DFT results

compound; space group; system; functional; remark; result
Mg3PaN4; P2/c; -; r2SCAN meta-GGA; -; theoretical band gap 0.00 eV
scheelite-type PbWO4; I41/a; -; HSE06 with spin-orbit coupling where it matters, over all directions; -; electron effective mass 1.15 m_e
Ba2Mg6Si3; P-62m; -; r2SCAN meta-GGA; -; bulk modulus 43 GPa
Bi4Te5S; R-3m; -; r2SCAN meta-GGA; -; "density 7.18 g/cm³; energy above competing phases 3 meV/atom; cohesive energy 2.64 eV/atom"
In7GaSb8; F-43m; -; HSE06+D3; -; magnetic moment 0.00 μB/atom
Sc5Zr3N8; R-3m; neutral point defect Va_N, N-rich; r2SCAN meta-GGA; -; formation energy 4.32 eV
Ca2ZnO3; Cmc21; -; r²SCAN+U, scaled to measurement; -; energy of Mn²⁺'s emission from r2SCAN+U 1.73 eV
CaMgGeO4 olivine; -; -; HSE06 hybrid DFT; -; theoretical least direct gap 5.60 eV
SrTe2; I4/mcm; -; rev-vdW-DF2; -; volume 34.3 Å³/atom
(111)-oriented MnP-type IrSi surface; Pnma; -; DFT-LDA; -; surface energy 2.28 J/m2
RuNbO4; I41md; -; r²SCAN+rVV10; -; formation energy -2.16 eV/atom
Ag16BiIn15Se16S16; C2; -; HSEsol; -; "density 5.50 g/cm³; energy above competing phases 16 meV/atom"
Ag2HgSnTe2Se2; C2; -; HSE06 hybrid DFT; -; theoretical least direct gap 0.52 eV
KNaS3; Cmc21; -; r²SCAN+rVV10; -; bulk modulus 18 GPa
alpha-Zn2V2O7; C2/c; -; a fit to the RPA's screening (on r²SCAN's bands); -; inverse range of the screening 1.33 Å⁻¹
Cs2Sr3Cl8; C2/m; interstitial Pd; r²SCAN+rVV10; for that concentration alone, with the framework broken; binding energy of one added Pd atom -1.96 eV